At the r2SCAN+rVV10 level, rhombohedral InMo$_3$Re$_3$Se$_8$ in R3 shows a volume of 21.0 Å³ per atom. According to r2SCAN meta-GGA, monoclinic Cs$_2$Rb$_8$Cr$_{11}$Te$_{16}$ in Cm (remark: without scattering by spins) has a lattice thermal conductivity along a at 300 K by the Boltzmann equation in r2SCAN of 0.34 W/(m K), a lattice thermal conductivity along b at 300 K by the Boltzmann equation in r2SCAN of 0.15 W/(m K), a lattice thermal conductivity along c at 300 K by the Boltzmann equation in r2SCAN of 0.31 W/(m K), a mean lattice thermal conductivity with one isotope of each element at 300 K by the Boltzmann equation in r2SCAN of 0.27 W/(m K) and a lattice thermal conductivity in its best direction at 300 K by the Boltzmann equation in r2SCAN of 0.34 W/(m K).